Calculated properties

Q: What does r2SCAN with spin–orbit coupling give for hole-type charge carriers in antiperovskite Mg3BiN (remark: The undoped crystal's own electrons and holes change the coefficient by 10 μV/K or more up to 10¹⁸ per cm³ at 900 K, and the second set's often at heavier doping and lower temperature too. Those values hang on the gap, and on giving electrons and holes the same relaxation time. r2SCAN usually makes a gap too narrow. HSE06 gives these bands a gap of 0.80 eV)?
A: The thermoelectric power at 900 K and a carrier density of 1e+18 cm⁻³ is 296 uV/K, the thermoelectric power at 900 K and a carrier density of 1e+19 cm⁻³ is 343 uV/K, the thermoelectric power at 900 K and a carrier density of 1e+20 cm⁻³ is 170 uV/K and the thermoelectric power at 900 K and a carrier density of 1e+21 cm⁻³ is 76 uV/K.

Task: estimate the r2SCAN with spin–orbit coupling result for n-type carriers in Na2B2O4(OH)4·6H2O (P-1).
Answer: thermoelectric power at 900 K and a carrier density of 1e+18 cm⁻³ -730 uV/K, thermoelectric power at 900 K and a carrier density of 1e+19 cm⁻³ -531 uV/K, thermoelectric power at 900 K and a carrier density of 1e+20 cm⁻³ -333 uV/K and thermoelectric power at 900 K and a carrier density of 1e+21 cm⁻³ -137 uV/K

Task: estimate the HSE06 with spin–orbit coupling result for hole-type charge carriers in La2SnS5 (Pbam).
Answer: thermoelectric power at 900 K and a carrier density of 1e+18 cm⁻³ -40 uV/K, thermoelectric power at 900 K and a carrier density of 1e+19 cm⁻³ 413 uV/K, thermoelectric power at 900 K and a carrier density of 1e+20 cm⁻³ 279 uV/K and thermoelectric power at 900 K and a carrier density of 1e+21 cm⁻³ 113 uV/K

Q: What does HSE06 with spin–orbit coupling give for n-type carriers in Sn6SiO8 (F-43m)?
A: The thermoelectric power at 900 K and a carrier density of 1e+18 cm⁻³ is -657 uV/K, the thermoelectric power at 900 K and a carrier density of 1e+19 cm⁻³ is -459 uV/K, the thermoelectric power at 900 K and a carrier density of 1e+20 cm⁻³ is -264 uV/K and the thermoelectric power at 900 K and a carrier density of 1e+21 cm⁻³ is -89 uV/K.

Task: estimate the HSE06 with spin–orbit coupling result for n-type carriers in BaZnSn2F8 (P-1).
Answer: thermoelectric power at 900 K and a carrier density of 1e+18 cm⁻³ -767 uV/K, thermoelectric power at 900 K and a carrier density of 1e+19 cm⁻³ -569 uV/K, thermoelectric power at 900 K and a carrier density of 1e+20 cm⁻³ -372 uV/K and thermoelectric power at 900 K and a carrier density of 1e+21 cm⁻³ -185 uV/K

Q: What does HSE06 with spin–orbit coupling give for n-type carriers in KZnB3O6 (P-1)?
A: The thermoelectric power at 900 K and a carrier density of 1e+18 cm⁻³ is -568 uV/K, the thermoelectric power at 900 K and a carrier density of 1e+19 cm⁻³ is -371 uV/K and the thermoelectric power at 900 K and a carrier density of 1e+20 cm⁻³ is -184 uV/K.

Q: What does HSE06 with spin–orbit coupling give for n-type carriers in YAgSe2 (P-421m)?
A: The thermoelectric power at 900 K and a carrier density of 1e+18 cm⁻³ is -576 uV/K, the thermoelectric power at 900 K and a carrier density of 1e+19 cm⁻³ is -381 uV/K, the thermoelectric power at 900 K and a carrier density of 1e+20 cm⁻³ is -218 uV/K and the thermoelectric power at 900 K and a carrier density of 1e+21 cm⁻³ is -129 uV/K.

Task: estimate the HSE06 with spin–orbit coupling result for electrons in Bi2TiO5 (Cmc21).
Answer: thermoelectric power at 900 K and a carrier density of 1e+18 cm⁻³ -598 uV/K, thermoelectric power at 900 K and a carrier density of 1e+19 cm⁻³ -400 uV/K, thermoelectric power at 900 K and a carrier density of 1e+20 cm⁻³ -211 uV/K and thermoelectric power at 900 K and a carrier density of 1e+21 cm⁻³ -66 uV/K

Task: estimate the r2SCAN with spin–orbit coupling result for hole-type charge carriers in C8H6CdClN3O3S (P21).
Answer: thermoelectric power at 900 K and a carrier density of 1e+18 cm⁻³ 758 uV/K, thermoelectric power at 900 K and a carrier density of 1e+19 cm⁻³ 560 uV/K, thermoelectric power at 900 K and a carrier density of 1e+20 cm⁻³ 361 uV/K and thermoelectric power at 900 K and a carrier density of 1e+21 cm⁻³ 162 uV/K

Task: estimate the HSE06 with spin–orbit coupling result for n-type carriers in β-BaZr(PO4)2.
Answer: thermoelectric power at 900 K and a carrier density of 1e+18 cm⁻³ -639 uV/K, thermoelectric power at 900 K and a carrier density of 1e+19 cm⁻³ -441 uV/K, thermoelectric power at 900 K and a carrier density of 1e+20 cm⁻³ -249 uV/K and thermoelectric power at 900 K and a carrier density of 1e+21 cm⁻³ -95 uV/K

Task: estimate the HSE06 with spin–orbit coupling result for n-type carriers in NiSi64 (P-43m).
Answer: thermoelectric power at 900 K and a carrier density of 1e+18 cm⁻³ -528 uV/K, thermoelectric power at 900 K and a carrier density of 1e+19 cm⁻³ -429 uV/K, thermoelectric power at 900 K and a carrier density of 1e+20 cm⁻³ -243 uV/K and thermoelectric power at 900 K and a carrier density of 1e+21 cm⁻³ -106 uV/K

Q: What does r2SCAN with spin–orbit coupling give for n-type carriers in Ba3P6O6N8 (P-3)?
A: The thermoelectric power at 900 K and a carrier density of 1e+18 cm⁻³ is -746 uV/K, the thermoelectric power at 900 K and a carrier density of 1e+19 cm⁻³ is -548 uV/K, the thermoelectric power at 900 K and a carrier density of 1e+20 cm⁻³ is -350 uV/K and the thermoelectric power at 900 K and a carrier density of 1e+21 cm⁻³ is -154 uV/K.